Simulation summary

1. BiSnCu in No. 216, at 4.5 GPa: HSE12 calculated band gap 0.00 eV
2. Sc2CF2 in No. 166, +0.75% biaxial strain in the (0001) plane: HISS calculated band gap 2.31 eV